| crystal | space group | system | method | remark | result |
|---|---|---|---|---|---|
| Sn2N2S | P63/mmc, No. 194 | - | r²SCAN | doubtful: the cell is unstable against strain in DFT | single-crystal elastic constant C11 151.8 GPa; single-crystal elastic constant C12 191.7 GPa; single-crystal elastic constant C13 94.70 GPa; single-crystal elastic constant C33 212.6 GPa; single-crystal elastic constant C44 -41.66 GPa |
| HfW2Mo3C6 | P3m1, No. 156 | - | GGA-PBE | - | formation enthalpy -0.17 eV/atom |
| Al3As2Sb | I-4m2, No. 119 | ordered I-4m2 structure | r²SCAN | - | a-axis length 4.134 angstrom; c-axis lattice parameter 17.53 angstrom; ρ 3.908 g/cm^3; mean NN distance 2.509 angstrom |
| GeSb2S4 | R3m, No. 160 | - | LAK | - | mh* (harmonic average over directions) 0.613 m0 |